## rutile SnO2 (space group P42/mnm), Al on Sn's site next to N on O's site, charge -1, spin 1/2, about C2v symmetry, nucleus: Sn with 5 O at 2.07 to 2.09 Å and 1 N at 2.11 Å, 2.11 Å from the atom with the most spin, mean of 2 alike
r2SCAN on HSE06 geometries results
remark: the isotropic part lacks core polarization
¹¹⁹Sn isotropic hyperfine parameter: 512 MHz
axial component b of the tin-119 hyperfine tensor (A∥ = A_iso + 2b): 12.1 MHz

## α-quartz SiO2 (space group P3221), Ga on Si's site next to Zr on Si's site, net spin 1 μB at charge 0 and 0 μB at charge -1
HISS results
remark: the pair isn't bound at some charges; this method missed its lab check
ε(0/-1) − E_v: 2.32 eV
E_c − ε(0/-1): 6.65 eV

## pristine TiN (100) facet, C atom (bonded to H and 2 C, and to Ti of the surface; one of 2 alike) of intact adsorbed CoCp(CO)2, at a coverage of 0.86/nm²
r2SCAN on r2SCAN+rVV10 geometries results
remark: partly dissociated, with a bond stretched by over 18%
ground-state QTAIM charge of C: -0.20 e
Bader charge of C with the core hole (hole charge included): -1.32 e
Bader electron gain ΔN of the adsorbate in response to core ionization (overestimates the transferred charge): 0.60

## otherwise H-covered Ge(110), band of the Ge-P stretch of PH2 bonded to Ge (one mode per cell) at the reacting site after the step PH3(g) → PH2* + H* (at two bonded surface atoms (bare Ge and bare Ge)), 1.4 nm² cell
GGA-PBEsol results
remark: another conformer than in r2SCAN+rVV10; the product may have lower forms
bond length averaged over the stretching bonds: 2.339 angstrom

## P replacing Sc at the coincidence heterointerface of Al3Sc(111) and the Ta-terminated (0001) face of WC-prototype TaN, A = 0.87 nm² per solute, coincidence lattice of 1:4 surface meshes, azimuthal rotation 0°, TaN strained by -1.6% and -1.6%
RPBE results
remark: the same calculation in r2SCAN missed its lab check; an idealized interface, with no sites tried inside the TaN; the conductor would break within itself first
ΔW_sep per solute atom (Rice-Wang), solute on the Al3Sc fracture surface, negative for embrittlement: 0.22 eV

## amorphous In-Ga-Zn-O (In:Ga:Zn = 3:2:1), O atom (bonded to 2 In and 2 Ga; 3.62 Å from the defect) at interstitial H (charge -1; as a hydroxyl; nearest metals Ga at 2.5 Å, In at 2.7 Å, In at 2.9 Å, In at 2.9 Å and In at 3.0 Å)
r²SCAN results
remark: not checked against measurements; a learned potential made the glass; it may ionize in a larger cell; metals trap two of the electrons, and in HSE06 such forms are almost never as stable as charge +1; includes a lasting rearrangement of the glass; without the cell's charged background, about 0.2 eV higher per unit of positive charge; with the core hole its sign may differ
initial-state chemical shift of the O 1s binding energy from its mean in the defect-free film: 0.22 eV
initial-state O 1s core-level binding energy shift relative to the same atom in the defect-free structure: -0.14 eV

## a bilayer of GaSe-type GaInS2 (S-In-Ga-S from the bottom) on GaSe-type GaInS2 (S-Ga-In-S from the bottom) in AbbA BaaB stacking, sites lettered from the bottom, anions in capitals
HSE06 on r2SCAN+rVV10 geometries results
remark: not checked against measurements
highest valence-band energy minus the top-side vacuum energy, at 0.21 of the way from the Γ point to the K point: -6.419 eV
VBM weight on layer 1 from the bottom: 50 %
VBM weight on layer 2 from the bottom: 50 %
CBM energy at the Γ point referenced to the top-surface vacuum level: -3.930 eV
CBM weight on layer 1 from the bottom: 50 %
CBM weight on layer 2 from the bottom: 50 %

## amorphous In-Ga-Zn-O (In:Ga:Zn = 2:3:1), O atom (bonded to 1 In and 2 Ga at 1.88 to 2.21 Å), quenched sample no. 3, free of defects
LAK on r2SCAN geometries results
remark: such values missed their lab check; a learned potential made the glass
electric quadrupole coupling constant C_Q of the O-17 nucleus: 3.59 MHz

## amorphous In-Ga-Zn-O (In:Ga:Zn = 4:1:1), O atom (bonded to 4 In at 2.06 to 2.25 Å), quenched sample no. 6, free of defects
LAK on r2SCAN geometries results
remark: such values missed their lab check; a learned potential made the glass
electric quadrupole coupling constant C_Q of the O-17 nucleus: 1.88 MHz

## tetragonal (P42/nmc) HfO2 with Ba on 6.25% of the cation sites and Nb on 12.5% of the cation sites, stress-free, one quasi-random Hf26Nb4Ba2O64 cell
r2SCAN+rVV10 results
remark: not checked against measurements; the tetragonal cell is distorted, and is tetragonal only on average; the cell is held, and may deform if free
one third of the trace of the optical dielectric tensor: 4.80

## the transition state of the gas-phase protolysis Pt(MeCp)(CH3)2(OH) + H2O → Pt(MeCp)(CH3)(OH)2 + CH4, singlet path
ωB97X-D3(BJ) results
length of the breaking Pt–C bond: 2.28 angstrom
Mayer bond order of the breaking Pt–C bond: 0.50
length of the breaking H–O bond: 1.25 angstrom
Mayer bond order of the breaking H–O bond: 0.43
incipient Pt–O bond distance: 2.08 angstrom
forming-bond Pt-O Mayer BO: 0.53

## gas-phase reaction SiH2ClNH2 + NH3 → SiH2(NH2)2 + HCl
PBE0-D3(BJ)//ωB97X-D3(BJ) results
enthalpy of reaction at 298 K: 46.8 kJ/mol

## clean InSb(110), neutral Te atom on Sb's site, 1.80 nm² cell
r2SCAN+rVV10 results
Bader partial charge on tellurium in the outermost atomic layer: -0.64 e
q_Bader(Te), second atomic layer: -0.66 e
Bader atomic charge of Te in layer 3: -0.67 e
Bader atomic charge of Te in the fourth atomic layer from the surface: -0.65 e
Te Bader charge, sixth atomic layer: -0.65 e

## β-ZrF4 (100) facet, ligand transfer F* + Ga(NMe2)3 → NMe2* + GaF(NMe2)2, which hands NMe2 to a top Zr atom (originally bonded to 6 F), 1.54 nm^2 surface supercell
transition-state theory on rev-vdW-DF2//r2SCAN+rVV10 results
remark: r2SCAN+rVV10 missed its lab check on barriers; a lower path may exist; the products lie above the transition state
log10(k/s⁻¹) from the adsorbed state at 150 °C: 5.4
log10(k/s⁻¹) from the adsorbed state at 250 °C: 6.8
log10(k/s⁻¹) from the adsorbed state at 350 °C: 7.8

## NbN (space group P-6m2), vacancy-assisted K migration, Nb-substitutional, in a pair with V_Nb, rich limits at Δμ_i = 0 or zero vacancy formation energy, whichever is reached first, without other compounds
optB86b-vdW on r2SCAN geometries results
remark: the same calculation in r2SCAN missed its lab check; a structure wasn't relaxed in its final electronic state; diffusion in real samples may be far faster
Nb-rich activation energy for diffusion via equilibrium vacancies: 5.99 eV
N-rich activation energy for diffusion via equilibrium vacancies: 3.32 eV

## N on C's site with added H near the interface of nitrided SiO2 on the polar faces of 4H-SiC, nitrided SiO2/4H-SiC interface 1 (Si face, (0001)), 3.8 Å into the 4H-SiC
HSE results
remark: one site in one model; its depth differs with its charge
net spin moment of the cell at charge +1: 1 μB
max. Hirshfeld spin per atom (Si, q = +1): 0.39 μB